Relaxed structures from a DFT study of Y on Co's site at the basal ⟨a⟩ edge dislocation in Co (P63/mmc)

They can include metastable forms and reference structures, such as a clean host or a free molecule. Learned potentials proposed many of the starting structures, and made any amorphous part.

The defect in the dipole's cell (Co743Y, net moment 1231.1 μB), relaxed in RPBE with the first 502 atoms held:
744
Lattice="39.1538 0 0 0.0682 24.4975 2.1788 0 0 8.7151" pbc="T T T"
Co 9.427 5.296 0.511
Co 12.111 5.293 0.528
Co 4.012 5.225 0.642
Co 6.728 5.303 0.561
Co 14.832 5.261 0.603
Co 19.924 0.987 0.742
Co 1.569 1.085 0.725
Co 17.309 1.12 0.718
Co 4.181 1.202 0.7
Co 14.694 1.227 0.691
Co 6.795 1.272 0.68
Co 9.428 1.291 0.673
Co 12.07 1.279 0.676
Co 25.227 4.828 0.71
Co 27.77 4.785 0.712
Co 30.311 4.782 0.713
Co 32.853 4.818 0.712
Co 22.678 4.904 0.705
Co 35.397 4.888 0.71
Co 20.113 5.01 0.694
Co 37.952 4.985 0.704
Co 1.378 5.101 0.686
Co 17.511 5.135 0.667
Co 27.724 0.73 0.791
Co 25.126 0.775 0.777
Co 22.529 0.862 0.76
Co 5.88 9.446 0.857
Co 10.704 9.447 0.927
Co 8.297 9.457 0.914
Co 13.114 9.45 0.887
Co 8.098 3.301 1.234
Co 10.758 3.294 1.22
Co 2.815 3.167 1.345
Co 16.056 3.208 1.316
Co 5.452 3.277 1.287
Co 13.414 3.287 1.257
Co 29.032 2.748 1.447
Co 23.881 2.838 1.432
Co 26.457 2.773 1.443
Co 31.605 2.765 1.446
Co 34.178 2.823 1.438
Co 21.295 2.939 1.408
Co 36.756 2.914 1.421
Co 0.197 3.033 1.391
Co 18.688 3.068 1.37
Co 26.546 6.84 1.409
Co 29.05 6.818 1.407
Co 31.555 6.834 1.409
Co 24.046 6.899 1.417
Co 34.058 6.886 1.416
Co 21.556 6.989 1.432
Co 36.555 6.968 1.428
Co 39.034 7.077 1.449
Co 24.162 10.996 1.392
Co 21.711 11.099 1.433
Co 21.816 15.221 1.413
Co 19.091 7.109 1.463
Co 2.326 7.209 1.496
Co 16.668 7.256 1.538
Co 19.27 11.233 1.478
Co 16.831 11.371 1.524
Co 19.377 15.364 1.459
Co 16.923 15.485 1.489
Co 7.018 15.61 1.521
Co 9.498 15.634 1.53
Co 11.977 15.621 1.527
Co 14.454 15.571 1.511
Co 4.726 7.351 1.606
Co 4.603 11.448 1.552
Co 7.053 11.51 1.598
Co 9.497 11.519 1.625
Co 11.937 11.513 1.614
Co 14.385 11.471 1.573
Co 7.105 7.394 1.748
Co 14.284 7.38 1.679
Co 9.499 7.357 1.81
Co 11.901 7.366 1.789
Co 8.084 5.301 2.708
Co 10.768 5.293 2.689
Co 13.466 5.29 2.739
Co 2.685 5.163 2.847
Co 16.184 5.202 2.819
Co 5.364 5.279 2.782
Co 24.104 8.946 2.848
Co 26.58 8.887 2.831
Co 24.179 13.047 2.793
Co 21.736 13.16 2.842
Co 21.909 17.282 2.842
Co 23.828 0.813 2.948
Co 21.228 0.921 2.93
Co 2.875 1.147 2.892
Co 18.617 1.054 2.909
Co 5.487 1.244 2.867
Co 16.001 1.18 2.883
Co 8.109 1.286 2.854
Co 10.75 1.288 2.852
Co 13.384 1.26 2.861
Co 26.499 4.802 2.89
Co 29.041 4.779 2.891
Co 31.582 4.795 2.891
Co 34.124 4.849 2.89
Co 23.953 4.862 2.887
Co 36.673 4.933 2.886
Co 0.084 5.042 2.875
Co 21.398 4.954 2.88
Co 18.818 5.07 2.862
Co 21.639 9.041 2.872
Co 19.189 9.169 2.905
Co 2.234 9.27 2.934
Co 19.297 13.301 2.887
Co 16.854 13.429 2.932
Co 19.474 17.422 2.902
Co 17 17.535 2.927
Co 14.507 17.618 2.94
Co 6.996 17.656 2.944
Co 9.501 17.681 2.947
Co 12.005 17.668 2.946
Co 17.234 21.588 2.938
Co 4.356 21.657 2.92
Co 6.929 21.723 2.91
Co 12.077 21.736 2.91
Co 14.652 21.68 2.919
Co 9.502 21.751 2.907
Co 26.424 0.747 2.964
Co 16.754 9.315 2.956
Co 4.665 9.403 2.997
Co 14.325 9.43 3.032
Co 4.591 13.5 2.958
Co 14.402 13.522 2.971
Co 7.047 13.562 2.987
Co 9.499 13.581 2.998
Co 11.949 13.57 2.994
Co 22.46 21.324 3.022
Co 19.834 21.465 2.972
Co 9.501 9.449 3.107
Co 7.091 9.462 3.068
Co 11.908 9.45 3.091
Co 6.774 3.299 3.437
Co 9.428 3.297 3.399
Co 12.088 3.293 3.412
Co 1.503 3.099 3.549
Co 17.375 3.14 3.523
Co 4.133 3.23 3.496
Co 14.736 3.26 3.465
Co 25.169 2.801 3.617
Co 27.744 2.755 3.625
Co 30.319 2.752 3.626
Co 32.892 2.789 3.622
Co 22.59 2.884 3.6
Co 35.466 2.864 3.609
Co 19.995 3.001 3.57
Co 38.051 2.971 3.586
Co 27.798 6.824 3.586
Co 30.302 6.821 3.586
Co 22.799 6.94 3.602
Co 25.295 6.865 3.591
Co 32.807 6.855 3.591
Co 35.308 6.923 3.6
Co 20.319 7.046 3.622
Co 37.798 7.02 3.615
Co 1.109 7.141 3.646
Co 22.936 11.042 3.591
Co 25.389 10.961 3.555
Co 20.49 11.164 3.634
Co 23.031 15.149 3.56
Co 20.598 15.294 3.617
Co 15.861 19.616 3.647
Co 5.689 19.667 3.643
Co 8.231 19.712 3.642
Co 10.772 19.718 3.642
Co 13.314 19.685 3.644
Co 21.213 23.411 3.63
Co 18.601 23.545 3.607
Co 3.012 23.633 3.595
Co 5.606 23.722 3.579
Co 13.402 23.739 3.573
Co 15.998 23.662 3.589
Co 8.2 23.768 3.565
Co 10.802 23.773 3.561
Co 17.873 7.18 3.671
Co 3.531 7.281 3.721
Co 18.051 11.304 3.68
Co 3.38 11.396 3.708
Co 15.61 11.429 3.727
Co 18.152 15.428 3.654
Co 15.69 15.533 3.68
Co 5.779 15.585 3.692
Co 8.258 15.627 3.706
Co 10.738 15.632 3.709
Co 13.216 15.601 3.699
Co 23.664 19.266 3.73
Co 21.01 19.397 3.677
Co 18.421 19.517 3.656
Co 23.829 23.294 3.657
Co 15.473 7.331 3.782
Co 5.828 11.487 3.755
Co 8.277 11.519 3.794
Co 10.717 11.517 3.803
Co 13.16 11.499 3.775
Co 5.916 7.396 3.861
Co 13.095 7.382 3.925
Co 8.299 7.373 3.97
Co 10.701 7.354 3.988
Co 6.728 5.302 4.919
Co 9.427 5.296 4.868
Co 12.111 5.294 4.886
Co 14.694 1.227 5.049
Co 6.795 1.272 5.037
Co 9.428 1.291 5.031
Co 12.07 1.279 5.034
Co 1.378 5.101 5.043
Co 17.511 5.135 5.024
Co 4.011 5.226 4.999
Co 14.831 5.261 4.96
Co 25.342 8.911 5.017
Co 27.82 8.871 5.004
Co 22.87 8.989 5.038
Co 22.956 13.097 4.997
Co 20.517 13.23 5.044
Co 23.109 17.205 4.966
Co 27.724 0.73 5.149
Co 25.126 0.775 5.135
Co 22.529 0.862 5.118
Co 19.924 0.987 5.099
Co 1.569 1.085 5.083
Co 17.309 1.12 5.075
Co 4.181 1.202 5.058
Co 25.227 4.828 5.067
Co 27.77 4.785 5.07
Co 30.311 4.782 5.07
Co 32.853 4.818 5.07
Co 22.678 4.904 5.063
Co 35.397 4.888 5.068
Co 20.113 5.01 5.052
Co 37.952 4.985 5.061
Co 20.412 9.102 5.065
Co 1.014 9.201 5.09
Co 17.97 9.241 5.106
Co 3.45 9.34 5.14
Co 18.077 13.368 5.088
Co 15.628 13.481 5.131
Co 20.697 17.355 5.057
Co 18.241 17.482 5.096
Co 5.744 17.63 5.119
Co 13.257 17.647 5.123
Co 15.755 17.58 5.113
Co 8.248 17.673 5.125
Co 10.753 17.679 5.126
Co 18.531 21.53 5.132
Co 15.941 21.639 5.106
Co 5.642 21.695 5.093
Co 8.215 21.742 5.087
Co 10.789 21.749 5.087
Co 13.364 21.713 5.092
Co 5.88 9.446 5.214
Co 15.539 9.382 5.171
Co 13.114 9.45 5.245
Co 5.819 13.536 5.153
Co 8.274 13.576 5.174
Co 10.724 13.579 5.176
Co 13.175 13.552 5.164
Co 23.78 21.263 5.231
Co 21.144 21.395 5.174
Co 10.704 9.447 5.285
Co 8.297 9.457 5.272
Co 5.452 3.278 5.645
Co 8.099 3.301 5.591
Co 10.759 3.294 5.577
Co 13.414 3.287 5.615
Co 0.197 3.033 5.748
Co 18.688 3.068 5.727
Co 2.815 3.167 5.703
Co 16.056 3.208 5.674
Co 24.162 10.996 5.749
Co 6.902 23.75 5.75
Co 9.5 23.775 5.739
Co 12.103 23.761 5.744
Co 29.031 2.748 5.805
Co 23.881 2.838 5.789
Co 26.457 2.773 5.801
Co 31.605 2.765 5.803
Co 34.178 2.823 5.795
Co 21.295 2.939 5.766
Co 36.756 2.914 5.778
Co 26.546 6.84 5.767
Co 29.05 6.818 5.765
Co 31.555 6.834 5.767
Co 24.046 6.899 5.774
Co 34.058 6.886 5.774
Co 21.556 6.989 5.789
Co 36.555 6.968 5.786
Co 19.091 7.109 5.82
Co 39.034 7.077 5.806
Co 21.711 11.099 5.791
Co 19.27 11.233 5.835
Co 21.816 15.221 5.771
Co 19.377 15.364 5.816
Co 16.923 15.485 5.847
Co 19.71 19.459 5.843
Co 17.138 19.57 5.829
Co 6.96 19.694 5.821
Co 9.501 19.72 5.82
Co 12.043 19.706 5.822
Co 14.587 19.655 5.824
Co 22.522 23.348 5.822
Co 25.137 23.254 5.847
Co 19.906 23.478 5.797
Co 17.298 23.608 5.777
Co 4.309 23.683 5.766
Co 14.7 23.706 5.76
Co 2.326 7.209 5.854
Co 16.668 7.256 5.895
Co 4.603 11.448 5.91
Co 16.831 11.371 5.882
Co 14.385 11.471 5.93
Co 7.018 15.61 5.879
Co 9.498 15.634 5.888
Co 11.977 15.621 5.884
Co 14.454 15.571 5.869
Co 22.325 19.331 5.877
Co 4.726 7.352 5.964
Co 14.284 7.38 6.036
Co 7.053 11.51 5.956
Co 9.497 11.519 5.982
Co 11.937 11.513 5.972
Co 7.105 7.393 6.106
Co 11.901 7.366 6.147
Co 9.498 7.357 6.167
Co 10.768 5.293 7.047
Co 5.364 5.28 7.14
Co 8.084 5.301 7.065
Co 13.467 5.29 7.097
Co 2.875 1.147 7.249
Co 5.487 1.244 7.225
Co 16.001 1.18 7.24
Co 8.109 1.286 7.211
Co 10.75 1.288 7.21
Co 13.385 1.26 7.218
Co 26.499 4.802 7.247
Co 29.041 4.779 7.249
Co 31.582 4.795 7.249
Co 34.124 4.849 7.248
Co 23.953 4.862 7.244
Co 36.673 4.933 7.244
Co 0.084 5.042 7.233
Co 21.398 4.954 7.237
Co 18.818 5.07 7.22
Co 2.685 5.163 7.205
Co 16.184 5.202 7.176
Co 24.104 8.946 7.205
Co 26.58 8.887 7.188
Co 21.639 9.041 7.229
Co 24.179 13.047 7.151
Co 21.736 13.16 7.199
Co 19.297 13.3 7.245
Co 21.909 17.282 7.2
Co 26.424 0.747 7.322
Co 23.828 0.813 7.305
Co 21.228 0.921 7.288
Co 18.617 1.054 7.266
Co 19.189 9.169 7.262
Co 2.234 9.27 7.291
Co 16.754 9.314 7.314
Co 16.854 13.429 7.289
Co 4.591 13.5 7.315
Co 14.402 13.522 7.328
Co 7.047 13.562 7.345
Co 19.474 17.422 7.259
Co 17.001 17.535 7.285
Co 14.507 17.618 7.297
Co 6.996 17.656 7.302
Co 9.501 17.681 7.305
Co 12.005 17.668 7.304
Co 19.834 21.465 7.33
Co 17.234 21.588 7.296
Co 4.356 21.658 7.278
Co 6.929 21.723 7.268
Co 12.077 21.736 7.267
Co 14.652 21.68 7.276
Co 9.502 21.751 7.265
Co 4.665 9.403 7.354
Co 14.325 9.43 7.389
Co 7.091 9.461 7.426
Co 11.908 9.45 7.449
Co 9.499 13.581 7.356
Co 11.949 13.57 7.351
Co 22.461 21.324 7.38
Co 9.501 9.449 7.464
Co 6.773 3.299 7.794
Co 9.428 3.296 7.756
Co 12.088 3.293 7.769
Co 14.736 3.26 7.823
Co 19.995 3.001 7.927
Co 38.051 2.971 7.944
Co 1.503 3.099 7.906
Co 17.375 3.14 7.881
Co 4.133 3.23 7.853
Co 27.798 6.824 7.944
Co 30.302 6.821 7.944
Co 25.295 6.865 7.948
Co 32.807 6.855 7.948
Co 22.936 11.042 7.948
Co 25.389 10.961 7.912
Co 23.031 15.149 7.917
Co 5.605 23.722 7.937
Co 13.402 23.739 7.93
Co 15.998 23.662 7.947
Co 8.2 23.768 7.922
Co 10.802 23.773 7.919
Co 25.169 2.801 7.975
Co 27.744 2.755 7.982
Co 30.319 2.752 7.983
Co 32.892 2.789 7.979
Co 22.59 2.884 7.958
Co 35.466 2.864 7.967
Co 22.799 6.94 7.959
Co 35.308 6.923 7.958
Co 20.319 7.046 7.98
Co 37.798 7.02 7.973
Co 1.109 7.141 8.003
Co 17.873 7.18 8.028
Co 20.49 11.164 7.992
Co 18.051 11.304 8.037
Co 20.598 15.294 7.975
Co 18.152 15.428 8.011
Co 15.69 15.532 8.037
Co 5.779 15.585 8.049
Co 21.01 19.397 8.035
Co 18.421 19.517 8.013
Co 15.861 19.616 8.005
Co 5.689 19.667 8
Co 8.231 19.712 7.999
Co 10.772 19.718 8
Co 13.314 19.685 8.001
Co 23.829 23.294 8.014
Co 21.214 23.411 7.987
Co 18.601 23.545 7.965
Co 3.012 23.633 7.953
Co 3.531 7.281 8.078
Co 15.473 7.33 8.139
Co 3.38 11.396 8.066
Co 15.61 11.429 8.085
Co 5.828 11.487 8.112
Co 13.16 11.5 8.132
Co 8.258 15.627 8.063
Co 10.738 15.632 8.067
Co 13.216 15.601 8.056
Co 23.664 19.265 8.088
Co 5.916 7.397 8.218
Co 8.276 11.519 8.152
Co 10.717 11.517 8.16
Co 8.298 7.372 8.327
Co 10.701 7.354 8.346
Co 13.095 7.382 8.282
Co 23.109 17.205 9.323
Co 25.342 8.911 9.374
Co 27.82 8.871 9.362
Co 22.87 8.989 9.395
Co 20.412 9.102 9.423
Co 1.014 9.201 9.448
Co 22.956 13.097 9.354
Co 20.517 13.23 9.401
Co 18.077 13.368 9.446
Co 20.697 17.355 9.415
Co 5.642 21.695 9.45
Co 8.215 21.742 9.444
Co 10.789 21.749 9.444
Co 13.364 21.713 9.449
Co 17.97 9.241 9.464
Co 3.45 9.34 9.498
Co 15.539 9.382 9.529
Co 5.819 13.536 9.511
Co 15.628 13.481 9.489
Co 8.274 13.576 9.531
Co 10.724 13.579 9.534
Co 13.175 13.551 9.521
Co 18.241 17.482 9.453
Co 5.744 17.63 9.477
Co 13.257 17.647 9.48
Co 15.755 17.58 9.471
Co 8.248 17.673 9.482
Co 10.753 17.679 9.484
Co 21.144 21.395 9.532
Co 18.531 21.53 9.49
Co 15.941 21.639 9.463
Co 23.78 21.263 9.588
Co 17.298 23.608 10.134
Co 4.309 23.683 10.124
Co 6.902 23.75 10.108
Co 14.7 23.706 10.117
Co 9.5 23.776 10.097
Co 12.103 23.761 10.102
Co 22.325 19.33 10.234
Co 19.71 19.459 10.2
Co 17.138 19.57 10.187
Co 6.96 19.694 10.178
Co 9.501 19.72 10.178
Co 12.043 19.706 10.179
Co 14.587 19.655 10.181
Co 22.522 23.348 10.18
Co 25.137 23.254 10.204
Co 19.906 23.478 10.154
Co 38.12 0.961 0.747
Co 30.319 0.742 0.797
Co 32.918 0.768 0.783
Co 35.519 0.848 0.766
Co 24.247 15.086 1.342
Co 26.616 10.936 1.364
Co 29.067 10.921 1.353
Co 31.516 10.912 1.356
Co 33.972 10.963 1.374
Co 36.429 11.046 1.419
Co 36.321 15.196 1.407
Co 38.785 15.313 1.447
Co 38.874 11.191 1.462
Co 2.161 11.329 1.507
Co 2.083 15.449 1.482
Co 4.547 15.548 1.505
Co 29 17.149 2.534
Co 26.639 17.123 2.583
Co 31.304 17.123 2.569
Y 33.876 17.236 2.644
Co 26.625 12.988 2.747
Co 29.063 12.976 2.726
Co 31.501 12.966 2.729
Co 24.282 17.134 2.714
Co 29.057 8.863 2.822
Co 31.536 8.875 2.827
Co 34.017 8.924 2.843
Co 33.971 13.005 2.774
Co 36.433 13.097 2.815
Co 36.439 17.233 2.815
Co 36.818 0.902 2.938
Co 0.265 1.021 2.916
Co 36.49 9.008 2.865
Co 38.948 9.127 2.892
Co 38.866 13.247 2.869
Co 2.148 13.39 2.915
Co 38.769 17.382 2.889
Co 2.041 17.505 2.92
Co 4.507 17.597 2.935
Co 1.776 21.559 2.946
Co 29.019 0.729 2.973
Co 31.619 0.75 2.97
Co 34.218 0.802 2.956
Co 35.734 21.352 3.015
Co 38.335 21.436 2.984
Co 25.095 21.222 3.076
Co 27.737 21.208 3.117
Co 30.394 21.211 3.124
Co 33.032 21.263 3.112
Co 27.865 15.044 3.435
Co 30.273 15.037 3.426
Co 27.84 10.921 3.537
Co 30.288 10.914 3.534
Co 32.742 10.939 3.544
Co 32.672 14.931 3.494
Co 25.456 15.05 3.484
Co 35.204 11.003 3.577
Co 37.657 11.116 3.622
Co 35.178 15.009 3.565
Co 37.593 15.231 3.605
Co 0.871 15.384 3.648
Co 36.966 23.401 3.645
Co 0.415 23.514 3.618
Co 0.944 11.257 3.665
Co 3.318 15.503 3.674
Co 37.145 19.378 3.698
Co 0.593 19.491 3.665
Co 3.149 19.593 3.651
Co 26.44 23.23 3.677
Co 29.068 23.215 3.686
Co 31.699 23.241 3.681
Co 34.344 23.295 3.66
Co 26.38 19.205 3.81
Co 29.061 19.205 3.837
Co 31.746 19.189 3.813
Co 34.539 19.465 3.823
Co 27.851 17.136 4.733
Co 30.246 17.133 4.731
Co 25.477 17.109 4.818
Co 25.403 13.009 4.948
Co 27.848 12.98 4.913
Co 30.288 12.97 4.904
Co 32.738 12.971 4.949
Co 32.607 17.061 4.912
Co 30.296 8.865 5.002
Co 32.776 8.895 5.013
Co 35.255 8.96 5.032
Co 35.194 13.037 4.991
Co 37.64 13.175 5.024
Co 35.137 17.2 4.994
Co 37.531 17.313 5.026
Co 30.318 0.734 5.148
Co 32.921 0.772 5.141
Co 35.516 0.845 5.128
Co 38.117 0.956 5.106
Co 37.722 9.063 5.056
Co 0.926 13.323 5.073
Co 3.369 13.449 5.116
Co 0.803 17.447 5.089
Co 3.264 17.555 5.109
Co 0.476 21.498 5.143
Co 3.067 21.613 5.111
Co 37.014 21.373 5.189
Co 26.412 21.208 5.278
Co 29.06 21.207 5.295
Co 31.723 21.204 5.295
Co 34.37 21.31 5.297
Co 26.663 15.043 5.634
Co 29.07 15.045 5.604
Co 31.472 15.012 5.633
Co 33.921 15.068 5.641
Co 26.614 10.935 5.722
Co 29.063 10.916 5.714
Co 31.512 10.919 5.716
Co 33.974 10.957 5.736
Co 24.244 15.086 5.701
Co 36.363 15.171 5.738
Co 36.434 11.051 5.775
Co 38.878 11.189 5.823
Co 38.795 15.316 5.808
Co 2.088 15.449 5.841
Co 1.871 19.543 5.836
Co 4.42 19.635 5.825
Co 33.01 23.261 5.847
Co 35.658 23.34 5.833
Co 38.267 23.449 5.81
Co 1.715 23.575 5.785
Co 2.163 11.329 5.865
Co 4.547 15.547 5.863
Co 25.017 19.218 5.947
Co 33.13 19.202 5.945
Co 35.825 19.324 5.928
Co 38.449 19.43 5.854
Co 27.755 23.217 5.86
Co 30.388 23.218 5.856
Co 27.72 19.206 6.008
Co 30.387 19.207 6.001
Co 26.666 17.122 6.938
Co 29.059 17.144 6.899
Co 31.458 17.13 6.942
Co 33.893 17.097 7.016
Co 26.629 12.989 7.105
Co 29.071 12.981 7.086
Co 31.509 12.971 7.1
Co 33.962 13.014 7.135
Co 24.294 17.136 7.071
Co 36.326 17.228 7.116
Co 29.058 8.865 7.18
Co 31.535 8.875 7.185
Co 34.016 8.921 7.201
Co 36.491 9.008 7.223
Co 36.423 13.105 7.175
Co 38.859 13.256 7.23
Co 38.729 17.382 7.238
Co 29.015 0.738 7.328
Co 31.617 0.748 7.324
Co 34.218 0.802 7.309
Co 36.82 0.902 7.292
Co 0.266 1.021 7.273
Co 38.948 9.129 7.25
Co 2.145 13.392 7.273
Co 2.027 17.505 7.278
Co 4.504 17.597 7.293
Co 38.323 21.427 7.342
Co 1.773 21.557 7.304
Co 25.093 21.224 7.432
Co 35.694 21.298 7.417
Co 27.73 21.212 7.47
Co 30.363 21.227 7.461
Co 33.033 21.222 7.462
Co 27.873 15.049 7.791
Co 30.284 15.047 7.797
Co 32.699 15.047 7.8
Co 25.459 15.051 7.842
Co 27.84 10.924 7.895
Co 30.289 10.92 7.894
Co 32.745 10.935 7.897
Co 35.201 11.005 7.927
Co 35.134 15.084 7.852
Co 37.654 11.122 7.98
Co 0.942 11.26 8.021
Co 37.565 15.241 7.964
Co 0.858 15.388 8.004
Co 3.314 15.503 8.031
Co 0.584 19.484 8.021
Co 3.147 19.592 8.008
Co 26.44 23.232 8.034
Co 29.068 23.221 8.044
Co 31.705 23.24 8.026
Co 34.33 23.279 8.013
Co 36.956 23.383 7.997
Co 0.411 23.509 7.975
Co 31.671 19.242 8.14
Co 34.405 19.234 8.135
Co 37.135 19.355 8.055
Co 26.369 19.204 8.161
Co 29.03 19.215 8.193
Co 32.647 17.177 9.026
Co 27.854 17.14 9.08
Co 30.257 17.154 9.078
Co 35.176 17.156 9.126
Co 25.479 17.108 9.173
Co 25.405 13.011 9.305
Co 27.85 12.985 9.269
Co 30.291 12.989 9.27
Co 32.724 12.971 9.284
Co 35.21 13.034 9.325
Co 30.295 8.863 9.36
Co 32.776 8.894 9.369
Co 35.255 8.962 9.388
Co 37.722 9.063 9.413
Co 37.639 13.189 9.385
Co 0.926 13.326 9.429
Co 37.529 17.311 9.381
Co 0.801 17.446 9.44
Co 3.369 13.45 9.473
Co 3.263 17.554 9.464
Co 37.03 21.368 9.544
Co 0.477 21.496 9.499
Co 3.067 21.612 9.468
Co 26.41 21.209 9.634
Co 31.65 21.29 9.624
Co 34.395 21.28 9.606
Co 29.045 21.221 9.657
Co 33.92 14.944 9.964
Co 26.675 15.045 9.99
Co 29.092 15.053 9.962
Co 31.535 15.091 9.981
Co 1.713 23.574 10.142
Co 35.83 19.307 10.246
Co 32.951 19.437 10.229
Co 38.449 19.425 10.215
Co 1.87 19.541 10.191
Co 4.42 19.634 10.182
Co 27.748 23.222 10.22
Co 30.369 23.246 10.23
Co 33.025 23.259 10.204
Co 35.653 23.349 10.18
Co 38.263 23.449 10.165
Co 25.018 19.214 10.309
Co 27.706 19.21 10.366
Co 30.364 19.229 10.364
